When Sc4Co3Al16 (space group P4/mmm) is calculated with DFT (r2SCAN), the plasma energy is 2.59 eV, the RMS Fermi velocity is 4.21 ×10⁵ m/s, the ρ0λ product is 33.8 ×10⁻¹⁶ Ω m², the minimum unscreened plasma frequency is 1.56 eV, the maximum Drude plasma frequency is 2.97 eV and the ρ0λ along the best axis is 27.0 ×10⁻¹⁶ Ω m².